Calculated properties

When the removal of one surface atom as SiF4(g) on H-passivated Si(111) (one H per top Si atom) in which 7.8 H/nm² have been swapped for F (1.15 nm² slab cell) is calculated with rev-vdW-DF2//r2SCAN+rVV10 (remark: not checked against measurements; an upper bound), the removal energy (at the easiest site found, with any ligands taken from the surface) is 4.44 eV.